Simulation summary

Within r²SCAN, hexagonal Mg₁₉Ba₅Ge₁₂ in P6̄2m is found to have a density of 3.96 g/cm^3, an energy relative to competing phases of -12 meV/atom, a cohesive energy of 2.96 eV atom⁻¹ and a DOS at EF of 0.04 per eV per atom.

tetragonal Ta₅Si₈ in I4/mcm was studied in r²SCAN, where its ΔHf equals -0.2 eV atom⁻¹.

Within HSE06+D3, famatinite Ga₃InAs₄ is found to have a V/N of 23 Å3/atom.

Within HSE06, Sn2GeO6 in Pbcn is found to have a theoretical E_gap of 3.4 eV.